Calculated properties

Crystal & Symmetry & System & Method & Remark & Result \\
\hline
hexagonal CuZrSi & P-6m2 & - & TM & doubtful: it relaxed to a cell whose proportions differ from the given one's by over 8% & cell volume per atom 15.4 Å³/atom \\
triclinic Zn4Cd2SeS5 & P1 & under uniaxial strain of +3% in the [001] direction, other dimensions fixed & PBEsol+D3 & - & elastic strain energy 7.307 meV atom⁻¹; uniaxial stress (tension positive) 3.670 GPa \\
W2TiB2 & P4/mbm & - & PBEsol & - & formation enthalpy -0.62 eV/atom \\
monoclinic silver antimonate & C2/m & - & r2SCAN & without LO-TO splitting & maximum zone-center phonon frequency (no LO-TO splitting) 658 cm-1 \\
tetragonal InTiHf2C & P4/mmm & - & LDA & - & formation enthalpy -0.58 eV/atom \\
monoclinic Cu2Rh & C2/m & - & PBEsol & - & average DOS within approximately ±0.2 eV of the Fermi level 1.266 states/eV per atom; Hill-averaged shear modulus GH 60.25 GPa; Young's modulus E in the Hill approximation 164.5 GPa; VRH Poisson's ratio 0.365; isotropic aggregate VP 5.215 km s⁻¹; polycrystalline shear wave velocity 2.403 km s⁻¹ \\
InGaNBi & P3m1 & - & rMS-RPBEl & - & average DOS within approximately ±0.2 eV of the Fermi level 0.250 states/eV per atom \\
monoclinic VCa2AsO7 & Cm & -0.5% [100] uniaxial strain & r2SCAN & - & a-axis lattice constant 7.124 Å; b-axis lattice constant 9.298 Å; lattice constant c 4.936 Å; mass density 3.303 g/cm3; avg. NN distance rNN 1.802 Å; minimum distance from V to its nearest neighbors 1.687 Å \\
tetragonal AlRuSc2 & P4/mmm & at 1.5 GPa & PBEsol+DMFT & - & calculated band gap Eg 0.00 eV \\
orthorhombic TiLiKRbOF5 & Imm2 & - & HSE06 & - & mass density 3.485 g/cm3; avg. NN distance rNN 2.081 Å; a-axis lattice constant 5.845 Å; b-axis lattice constant 5.864 Å; lattice constant c 8.074 Å; mean distance d_avg of the 6 nearest atoms from the Li site 2.181 Å \\
NaZnAsO4 & I-4 & +1% uniaxial strain along [100] & r2SCAN & - & cell volume per atom 14.2 Å³/atom \\
trigonal CuNiAs2 & P-3m1 & - & r2SCAN & - & cell volume per atom 15.0 Å³/atom \\
tetragonal NbTa2TiC4 & P4/mmm & - & HSE06 & doubtful & average DOS within approximately ±0.2 eV of the Fermi level 0.271 states/eV per atom \\
tetragonal In2CaTe4 & I4/m & - & PET-OMAD-S (machine-learned potential) & - & C44 6.65 GPa; VRH Poisson's ratio 0.293; isotropic aggregate VP 2.440 km s⁻¹; polycrystalline shear wave velocity 1.320 km s⁻¹; elastic-constant Debye temperature TD 134.5 K \\
BeHgCd2S4 & R3m & - & SevenNet-l3i5 (machine-learned potential) & - & cell volume per atom 23.4 Å³/atom \\
monoclinic Ga4In3SbAs6 & Cm & - & HSE06 & - & calculated band gap Eg 0.33 eV \\